Calculated properties

## Hf₀.₅Zr₀.₅O₂ (polar orthorhombic Pca2₁) doped with Ag on 6.25% of the cation sublattice and charge-balanced by vacancies on 4.69% of O sites, at zero stress, single quasirandom Hf₁₅Zr₁₅Ag₂O₆₁ supercell without domain walls, tensor axes: 1 long axis, 3 along P (P = 0 in fluorite)
LDA results
remark: not checked against measurements; functionals disagree widely
piezoelectric strain constant d33: -2.3 pm/V
d33,f with in-plane substrate clamping, along c: -2.53 pm/V

## vitreous GeSe₂, one N2 molecule, at the limiting aperture of a single model cell, centered 2.51 Å from the closest atom of the undeformed glass, with a nearest contact of 2.97 Å from diffusant N to network Se
r2SCAN+rVV10 results
remark: not checked against measurements; a learned potential made the glass
permeation barrier (highest point on the lowest-barrier path through the glass, relative to the free gas): 0.63 eV
migration barrier from the lowest-energy site to the highest saddle point on the most favorable path through the glass: 0.86 eV
permeation-barrier zero-point correction ΔE_ZPE: 0.03 eV

## initially bare TiN(100), after 2.8 exchanges per nm² of N for 3 Cl, one impact of a neutral 25 eV Ar atom, incident along the normal, aimed at a point 0.1 Å from the highest Ti atom, on a line that passes 0.10 Å from Ti at the top and 0.09 Å from N 1.9 Å below the top, slab at 0 K, depths below the host's highest atom, negative above it
r2SCAN molecular dynamics results
remark: one trajectory, not a mean
projectile kinetic energy Ek at time 1.2 fs: 25.02 eV
projectile kinetic energy Ek at time 7.1 fs: 25.03 eV
projectile kinetic energy Ek at time 13 fs: 24.98 eV
projectile kinetic energy Ek at time 18.9 fs: 24.12 eV
projectile kinetic energy Ek at time 26.2 fs: 12.95 eV
projectile kinetic energy Ek at time 28.8 fs: 4.90 eV

## sinoite (disilicon dinitride oxide), defect pair of a fluorine-for-oxygen substitution and a phosphorus-for-silicon substitution (F(O)–P(Si)), lowest-energy configuration for each charge state
r²SCAN results
remark: not checked against measurements
relaxation volume in charge state 0: 9.4 Å3
biaxial strain coefficient of the formation energy, (001) plane, tensile strain positive, charge state q = 0: -170 meV/%
dE_f/dε (uniaxial stress ∥ [100], tensile ε > 0, q = 0): -40 meV/%

## gaseous AcOtBu, name: tert-butyl acetate
CCSD(T)//ωB97X-D3(BJ) results
vertical ionization potential: 10.07 eV
AIE: 9.68 eV

## TiO2 (space group P42/mnm), rutile-type structure, in tension along [110], other stresses relaxed
GGA-PBEsol results
remark: not checked against measurements; in r2SCAN an instability sets in before the peak
engineering tensile strain at peak stress: 13.8 %

## HfO₂ (polar orthorhombic Pca2₁) doped with Y on 6.25% of the cation sublattice and charge-balanced by vacancies on 1.56% of O sites, epitaxially strained to the (111) plane of the polar phase at +3% biaxial strain, in its own lowest-energy orientation, single Hf₃₀Y₂O₆₃ SQS
LDA results
remark: not checked against measurements
calculated bandgap (counting any defect levels): 3.52 eV

## Al₇BN₈ (space group Cm, monoclinic), cobalt interstitial (Coᵢ), alloy with an ordered atomic arrangement
HSE06 results
remark: a lower state may be missing; this method missed its lab check on levels
emission linewidth at 300 K for hole capture by the 0 charge state: 0.70 eV